First-principles data

Formula  Symmetry  Theory  Remark  ΔE_mix vs. R-3m La2Ru3Ni and R-3m La2Ir3Ni [meV atom⁻¹]
monoclinic La2Ir2RuNi  #12  vdW-DF-C09  doubtful: it includes the strain energy of another functional's geometry  5.031